First-principles data

formula & symmetry & system & functional & remark & result \\
\hline
the reaction Al(N(CH3)2)2(Me-amd)* → Al(N(CH3)2)2* + Me-amd* on Al/Cu-terminated θ-CuAl2(101) & - & Me-amd: N,N'-dimethylacetamidinate & RPBE//rev-vdW-DF2 & the surface itself rearranges & energy barrier for the surface reaction from the adsorbed initial state 0.44 eV; Ea,app (from the gas-phase reactant) 0.31 eV \\
the gas-phase abstraction Al(CH3CH(CH3)O)(CH3)2 + Cl → Al(CH3CH(CH2)O)(CH3)2 + HCl & - & - & collision-limit rate theory on PW6B95-D3(BJ)//ωB97X-D3(BJ) & no saddle was found, and the real rate may be far lower; the pair may be trapped as a complex & upper bound on log10(k∞/cm³ molecule⁻¹ s⁻¹) at 100 °C -9.4; upper bound on log10(k∞/cm³ molecule⁻¹ s⁻¹) at 200 °C -9.3; upper bound on log10(k∞/cm³ molecule⁻¹ s⁻¹) at 300 °C -9.3; upper bound on log10(k∞/cm³ molecule⁻¹ s⁻¹) at 400 °C -9.3 \\
wurtzite gallium nitride & P63mc & Fe_{i}, total spin moment of 5 μB in the +3 charge state and 4 μB in the +2 charge state & r2SCAN & one charge would lose its carrier to a band; such values missed their lab check & Franck–Condon shift dFC in charge state +3, from the geometry of charge state +2 0.54 eV; Huang–Rhys factor for lattice relaxation after the charge-state change +2 → +3, evaluated in charge state +3 17; effective mode energy in charge state +3, one-dimensional +3/+2 configuration coordinate 25 meV; Franck–Condon shift dFC in charge state +2, from the geometry of charge state +3 0.51 eV; Huang–Rhys factor for lattice relaxation after the charge-state change +3 → +2, evaluated in charge state +2 16; effective mode energy in charge state +2, one-dimensional +3/+2 configuration coordinate 25 meV \\
SiH3Cl on Ni/Si-terminated NiSi(111) with preadsorbed acac (1.9 nm⁻²) & - & 1.54 nm² cell, acac: acetylacetonate & r²SCAN+rVV10//rev-vdW-DF2 & the same calculation in rev-vdW-DF2 missed its lab check on clean surfaces & adsorbate binding energy (negative = attractive) -0.49 eV \\
tetragonal germanium dioxide & - & germanium monovacancy (V_Ge), net charge -4 e & PBEsol (partly with r²SCAN force constants) + T-matrix & not checked against measurements; the defect's scattering is probably a little low; a charged defect's resonance can depend on the cell's size; the change in the bonds probably reaches beyond the atoms calculated; a lower structure may have been missed; this charge state may not be the stable one & lowest resonant phonon-scattering frequency, sharp or broad, from the scattering phase shifts 4.1 THz \\
the gas-phase oxidative addition Rh(EtCp)(CO) + H2O → RhH(EtCp)(OH)(CO) & - & - & ωB97X-D3(BJ) & - & entropy change of the reaction at 298 K and 1 bar -156.2 J/(mol K); ZPE correction to ΔH_rxn 6.2 kJ mol⁻¹ \\
alpha-quartz silica & P3221 & Re_{Si}, charge 0, spin 1/2, about C2 symmetry, nucleus: O with 1 Si at 1.63 Å and 1 Re at 1.86 Å, 1.86 Å from the atom with the most spin, mean of 2 alike & HSE06 & - & ¹⁷O A-tensor eigenvalue of smallest magnitude 7.81 MHz; principal component of A(¹⁷O) with the second-largest magnitude 11.3 MHz; ¹⁷O HFC principal value Aii (greatest in magnitude) -17.3 MHz; core spin-polarisation contribution to A_iso(¹⁷O) 5.11 MHz \\
silicon carbide (SiC) & P63mc & WZ, (0001)[2-1-10] shear loading, other σij = 0 & r2SCAN & - & d(Si–C) of the most stretched bond at shear strain γ = 38.5% 1.993 Å \\